First-principles data

Task: estimate the r2SCAN+rVV10 result for Li₂RbBr₃ (space group Immm).
Answer: distance to the next valence band 0.35 eV

Q: What does r2SCAN+U give for lanthanum cobaltite (space group C2/c)?
A: The distance to the next valence band is 0.20 eV.

Task: estimate the r2SCAN result for UAlLaO₆ (space group P3̄1c).
Answer: distance to the next valence band 0.14 eV

Q: What does r2SCAN+rVV10 give for CdBi₄Se₇ (space group P3̄m1)?
A: The distance to the next valence band is 0.11 eV.